First-principles data

r2SCAN+rVV10 predicts that Rb<sub>2</sub>Ag<sub>2</sub>ThSe<sub>4</sub> (C2/m) has an electron mass (along b) of 0.51 m_e, an electron mass (at 13° from c) of 0.62 m_e and an electron mass (at 13° from the normal to the bc plane) of 2.0 m_e.